BaBi2Si3O9(TeO3) [No. 198] by r2SCAN -> magnetization M 0.00 μB/atom
RbFeSiO4 [P21] by r2SCAN+U+rVV10 -> magnetization M 0.00 μB/atom
In8Sn2O15 [No. 15] by HSE06 -> magnetization M 0.00 μB/atom
La9Cu4Pd5O18 [No. 123] by r2SCAN -> magnetization M 0.00 μB/atom
perfluoromethane phase II by optB86b-vdW -> magnetization M 0.00 μB/atom
CdBi2 [P-3m1] by r2SCAN+rVV10 -> magnetization M 0.00 μB/atom
Hf3Ti2SnB8 [No. 156] by PBEsol -> magnetization M 0.00 μB/atom
Sc3TiB8 [No. 191] by r2SCAN -> magnetization M 0.00 μB/atom